Calculated properties

Si on C's site near the interface of nitrided SiO2 on the polar faces of 4H-SiC, 3.1 Å into the 4H-SiC from interface 2, the C face, (000-1), of 4H-SiC against nitrided SiO2, at a site bonded to 4 Si; hybrid DFT (HSE06) (remark: one site in one model; a metastable level; this method missed its lab check); optical transition level for charge -1 → -2 above E_V of 4H-SiC 2.89 eV; Franck-Condon relaxation energy in charge state -2 after the vertical transition from -1 0.45 eV; optical transition level for charge -2 → -1 above E_V of 4H-SiC 2.05 eV; Franck-Condon relaxation energy in charge state -1 after the vertical transition from -2 0.39 eV; offset ΔQ of the potential energy minima in the configuration coordinate diagram, -1/-2 1.4 amu^½ Å